DFT results

When MgCd$_{4}$Te$_{5}$ in I$\bar{4}$m2, No. 119 (-2% biaxial strain in the (001) plane) is calculated with HSE06, the average volume per atom is 34 Å^3/atom.

When TaNbCSn in P-3m1 is calculated with PET-MAD-S 1.6 (machine-learned potential), the average volume per atom is 16 Å^3/atom.

We ran r2SCAN on RbBiSTe in R3m (remark: without LO-TO splitting) and found that its maximum zone-center phonon frequency (no LO-TO splitting) is 206 1/cm.

We ran r2SCAN on MgZnO$_{2}$ in R$\bar{3}$m, No. 166 (+1.6% uniaxial strain along [0001], other dimensions held) and found that its strain energy is 2.552 meV per atom and its axial stress under uniaxial loading (tensile positive) is 5.499 GPa.

When Ti$_{2}$CoPtNi$_{2}$Zn$_{2}$ in C222, No. 21 is calculated with optPBE-vdW, the formation energy from the elements is -0.5 eV/atom.

We ran MACE-MPA-0 (machine-learned potential) on Sr2AuO2I in R-3m and found that its second-order elastic constant C$_{44}$ is 11.12 GPa, its Poisson's ratio (Voigt–Reuss–Hill average) is 0.336, its isotropic aggregate V$_{P}$ is 3.223 km/s, its transverse elastic wave velocity in the polycrystal is 1.603 km/s and its Debye temperature from elastic wave velocities is 181.7 K.

When Zn6S5Te in Cm (-1% uniaxial strain along [010]) is calculated with HSE06, the computed band-gap energy is 1.7 eV.

We ran PBEsol on MgYAuGa in F-43m (+2% uniaxial strain along [110]) and found that its strain energy is 2.427 meV per atom and its axial stress under uniaxial loading (tensile positive) is 1.837 GPa.